Simulation summary

Q: What does TASK on r²SCAN geometries give for Ti-doped ZnO (P63mc, 1.39% of Zn sites substituted, 5.9×10²⁰ cm⁻³) (neutral dopants in a periodic supercell, undoped r2SCAN lattice parameters, without SOC) (remark: the same calculation in HSE06 missed its lab check)?
A: The m*_opt (electrons) is 0.474 m_0 and the intraband plasma frequency is 1.85 eV.